Task: estimate the r2SCAN+U result for CaMnSnO₄ (Imma).
Answer: mean Bader charge on calcium atoms 1.58 e, mean Bader charge on manganese atoms 1.52 e, mean Bader charge on tin atoms 2.51 e and mean Bader charge on oxygen atoms -1.40 e

Task: estimate the r2SCAN+U result for CaLaNiO4 (I4mm).
Answer: saturation magnetic polarisation Js 0.13 T and Fermi-level spin polarization 100 %

Task: estimate the r2SCAN meta-GGA result for SrPt2GeSi (P4/nmm).
Answer: R at λ = 450 nm 43 %, R at λ = 550 nm 61 %, R at λ = 633 nm 60 % and R at λ = 650 nm 61 %

Task: estimate the r2SCAN+rVV10 shifted to the HSE06 gap result for Tl2AsCl5 (I4mm).
Answer: ordinary refractive index at 589 nm 2.24 and real part of the refractive index for E ∥ c at 589 nm 2.06

Q: What does r2SCAN meta-GGA give for Rb₂Dy₄Cu₄S₉ (C2/m)?
A: The E(VB) − E(VB−1) is 0.01 eV.

Task: estimate the r2SCAN meta-GGA result for BaPd₃Sn₂ (P6/mmm).
Answer: plasma frequency 4.50 eV, √⟨v_F²⟩ 5.18 ×10⁵ m/s, bulk resistivity × electron mean free path 15.8 ×10⁻¹⁶ Ω m², smallest intraband plasma frequency 3.41 eV, largest principal plasma frequency 6.13 eV and product of bulk resistivity and mean free path (ρ0λ) along the optimal axis 11.1 ×10⁻¹⁶ Ω m²

Q: What does r2SCAN+rVV10 shifted to the HSE06 gap give for Cs₂Rb₂BeAs₂ (R3̄m)?
A: The calculated energy difference ΔE (absorption onset minus band gap) is 0.74 eV, the E_onset (direct absorption, α = 10/μm) is 2.45 eV, the 589 nm absorption coefficient due to k-conserving transitions is 0.46 per μm and the limiting efficiency of a 0.5-micrometre-thick solar cell based on the direct absorption spectrum is 12.9 %.

Task: estimate the r2SCAN meta-GGA result for K3Cu3As2 (R-3m).
Answer: electron effective mass 0.43 m_e

Task: estimate the r2SCAN+rVV10 result for C₁₄H₁₅N₅O₄ (P1̄).
Answer: electron effective mass 18.00 m_e

Q: What does r2SCAN+rVV10 give for tin(IV) fluoride (I4/mmm)?
A: The electron occupation of the 5s subshell per tin atom is 0.5, the normalized first moment of the occupied Sn 5s projected density of states about the VBM is -6.01 eV, the electron occupation of the 5p subshell per tin atom is 0.7, the normalized first moment of the occupied Sn 5p projected density of states about the VBM is -3.68 eV, the electron occupation of the 2p subshell per fluorine atom is 5.6 and the normalized first moment of the occupied F 2p projected density of states about the VBM is -1.84 eV.

Q: What does r2SCAN+rVV10 shifted to the HSE06 gap give for ordered Mg₀.₅Zn₀.₅F₂ (C2/m)?
A: The E_onset (direct absorption, α = 1/μm) is 8.22 eV, the calculated energy difference ΔE (absorption onset minus band gap) is 0.85 eV, the E_onset (direct absorption, α = 10/μm) is 9.07 eV, the 589 nm absorption coefficient due to k-conserving transitions is 0.00 per μm and the limiting efficiency of a 0.5-micrometre-thick solar cell based on the direct absorption spectrum is 0.0 %.

Q: What does r2SCAN meta-GGA give for Pt₂NiGe (Fmmm)?
A: The Ge NQCC (absolute value) is 20.4 MHz and the highest ν_NQR(Ge) is 3.15 MHz.

Q: What does r2SCAN+rVV10 give for Li₃PaPu₂Te₆ (C2/m)?
A: The E_f is -1.24 eV/atom.

Task: estimate the r2SCAN meta-GGA result for PuClF₂ (Cmcm).
Answer: electron effective mass along [010] 9.2 m_e and effective electron mass in the a direction 14 m_e

Task: estimate the r2SCAN+U shifted to the HSE06 gap result for Ni₄AmO₈ (C2/m).
Answer: calculated energy difference ΔE (absorption onset minus band gap) 0.12 eV, E_onset (direct absorption, α = 10/μm) 1.89 eV, 589 nm absorption coefficient due to k-conserving transitions 22 per μm and limiting efficiency of a 0.5-micrometre-thick solar cell based on the direct absorption spectrum 26.3 %

Q: What does r2SCAN+rVV10 give for Ag₂PbAuCl₈ (P2/m)?
A: The saturation magnetic polarisation Js is 0.040 T and the Fermi-level spin polarization is -45 %.

Task: estimate the r2SCAN meta-GGA result for FeAu₂ (I4/mmm).
Answer: N(EF) with SOC 0.58 per eV per atom

Q: What does r2SCAN meta-GGA give for Cu₇Au (Fm3̄m)?
A: The elastic constant C11 is 199 GPa, the elastic constant C12 is 142 GPa and the elastic constant C44 is 82.0 GPa.

Q: What does r2SCAN meta-GGA give for DyCr₄Al₈ (I4/mmm)?
A: The Dy-5d N(EF) per eV per Dy atom is 0.42, the Cr-3d N(EF) per eV per Cr atom is 0.41 and the Al-3p N(EF) per eV per Al atom is 0.14.

Q: What does r2SCAN meta-GGA give for HfZr2Zn (P4/mmm)?
A: The ρλ along the worst axis is 18.3 ×10⁻¹⁶ Ω m².

Task: estimate the r2SCAN meta-GGA result for CaPt₃Ge (P4mm).
Answer: EFG tensor eigenvalue Vzz for Ca 1.89 ×10²¹ V/m², ηQ(Ca) 0.00, Ca NQCC (absolute value) 1.86 MHz, highest ν_NQR(Ca) 0.399 MHz, EFG tensor eigenvalue Vzz for Ge -8.26 ×10²¹ V/m² and ηQ(Ge) 0.00

Q: What does r2SCAN+rVV10 give for Ce₂USe₅ (Pnma)?
A: The NN U–Se separation is 2.79 angstrom and the NN Ce–Se separation is 3.03 angstrom.

Q: What does HSE06 hybrid DFT give for Rb2MnU3O12 (R-3m)?
A: The calculated band-gap energy is 3.00 eV.

Task: estimate the r2SCAN+rVV10 result for Sr₂Sn₂N (P2₁/m).
Answer: mean Bader charge on strontium atoms 1.40 e, mean Bader charge on tin atoms -0.52 e and mean Bader charge on nitrogen atoms -1.76 e